Computed values

* Al₃Ga₂NiLu₃ (No. 189): WC density of states within about 0.2 eV of the Fermi level 0.273 states/eV per atom
* γ′-MoU₂: HSE06 density of states within about 0.2 eV of the Fermi level 1.476 states/eV per atom, mean Fermi velocity 3.120 10⁵ m/s
* Ir₄W (No. 87): vdW-DF-C09 density of states within about 0.2 eV of the Fermi level 0.851 states/eV per atom
* Cd₅TiSc₄ (No. 123), (110) in-plane biaxial strain of +0.5%: PBEsol density of states within about 0.2 eV of the Fermi level 1.099 states/eV per atom, spin polarisation near the Fermi level -2.63 %, largest spin moment on one atom 0.399 μB, energy relative to the unstrained cell 0.525 meV/atom, mean in-plane stress, positive in tension 0.821 GPa
* In₂KTlO₂ (No. 8), under 2 GPa: r2SCAN density of states within about 0.2 eV of the Fermi level 0.079 states/eV per atom
* GaAgSTe (No. 156): rev-vdW-DF2 density of states within about 0.2 eV of the Fermi level 0.593 states/eV per atom
* V₂Mo₂C₃ (No. 160), under 12 GPa: MS-PBEl density of states within about 0.2 eV of the Fermi level 0.548 states/eV per atom
* C11b PdTi₂: HSE06 density of states within about 0.2 eV of the Fermi level 0.449 states/eV per atom, mean Fermi velocity 5.878 10⁵ m/s
* VMgBr₆ (No. 148), (0001) in-plane biaxial strain of -3%: PBEsol density of states within about 0.2 eV of the Fermi level 0.613 states/eV per atom, spin polarisation near the Fermi level 100 %, largest spin moment on one atom 1.198 μB, energy relative to the unstrained cell 8.542 meV/atom, mean in-plane stress, positive in tension -1.926 GPa
* HfTiAg3 (P4mm): SCAN+rVV10 density of states within about 0.2 eV of the Fermi level 0.447 states/eV per atom, spin polarisation near the Fermi level 1.13 %, largest spin moment on one atom 0.611 μB
* epsilon-Ti2N (P42/mnm), -3% uniaxial strain along [001]: WC density of states within about 0.2 eV of the Fermi level 0.481 states/eV per atom
* IrYGe₂ (No. 63), under 3 GPa: HSEsol density of states within about 0.2 eV of the Fermi level 0.333 states/eV per atom
* Fe₂UP₂ (No. 129), (001) in-plane biaxial strain of +0.5%: MS1 density of states within about 0.2 eV of the Fermi level 0.846 states/eV per atom, spin polarisation near the Fermi level 42.63 %, largest spin moment on one atom 0.294 μB
* V2CoGa (Immm), +3.38% shear strain between [001] and [010]: PBEsol density of states within about 0.2 eV of the Fermi level 0.888 states/eV per atom, mean Fermi velocity 2.519 10⁵ m/s, energy relative to the unstrained cell 3.745 meV/atom, shear stress 2.901 GPa
* Zr6IrSb2 (P-62m), +2.4% biaxial strain in the (0001) plane: PBEsol density of states within about 0.2 eV of the Fermi level 0.697 states/eV per atom, energy relative to the unstrained cell 17.07 meV/atom, mean in-plane stress, positive in tension 5.405 GPa
* Cu₄Au₂Pt (No. 65): r2SCAN density of states within about 0.2 eV of the Fermi level 0.309 states/eV per atom
* Sc₃InN₃Sb (No. 156): rev-vdW-DF2 density of states within about 0.2 eV of the Fermi level 0.279 states/eV per atom
* Au₂Nb (No. 227): LDA density of states within about 0.2 eV of the Fermi level 1.776 states/eV per atom
* GaAg₂PdSc₄ (No. 166): PBEsol density of states within about 0.2 eV of the Fermi level 0.819 states/eV per atom, shear modulus (Hill average) 36.06 GPa, Young's modulus (Hill average) 96.38 GPa, elastic constant C11 154.9 GPa, elastic constant C12 77.21 GPa, elastic constant C13 62.31 GPa
* Zr4CrN5 (R-3m): r2SCAN density of states within about 0.2 eV of the Fermi level 0.285 states/eV per atom, spin polarisation near the Fermi level -17.45 %, largest spin moment on one atom 2.367 μB
* CuIr₅ (No. 123): LDA density of states within about 0.2 eV of the Fermi level 0.878 states/eV per atom
* NaCl-type InAs: rSCAN density of states within about 0.2 eV of the Fermi level 0.547 states/eV per atom, mean Fermi velocity 7.955 10⁵ m/s
* D03 AlFe₃: r2SCAN density of states within about 0.2 eV of the Fermi level 0.951 states/eV per atom, mean Fermi velocity 3.015 10⁵ m/s, spin polarisation near the Fermi level -64.96 %, largest spin moment on one atom 2.605 μB [experimental value: ordered moment 2.14 μB (ordered bcc, for Fe, Fe site with eight Fe neighbours)]
* TaNb2MoC4 (Cm): r2SCAN-L density of states within about 0.2 eV of the Fermi level 0.283 states/eV per atom
* NbCu2 (Fd-3m): r2SCAN-L (remark: doubtful: the cell isn't fully relaxed) density of states within about 0.2 eV of the Fermi level 0.865 states/eV per atom, spin polarisation near the Fermi level -11.26 %, largest spin moment on one atom 0.746 μB
* Ti₃SiC (No. 63): LDA density of states within about 0.2 eV of the Fermi level 0.588 states/eV per atom
* NiCoFe₆ (No. 187): r2SCAN density of states within about 0.2 eV of the Fermi level 1.050 states/eV per atom, largest spin moment on one atom 2.778 μB
* V5Co (Cmmm): HSE06 density of states within about 0.2 eV of the Fermi level 0.554 states/eV per atom
* Al₅Cu₃NiIr (No. 99): LDA density of states within about 0.2 eV of the Fermi level 0.305 states/eV per atom
* MoWTa₂N₄ (No. 156): AM05 density of states within about 0.2 eV of the Fermi level 0.307 states/eV per atom
* SnInSb (No. 107): HSE06 density of states within about 0.2 eV of the Fermi level 0.448 states/eV per atom, mean Fermi velocity 12.30 10⁵ m/s
* ZnAuPt₂Ba₄ (No. 187), +2.4% equibiaxial strain in (112̄0), other strain components zero: r2SCAN density of states within about 0.2 eV of the Fermi level 0.678 states/eV per atom, energy relative to the unstrained cell 5.190 meV/atom, mean in-plane stress, positive in tension 0.864 GPa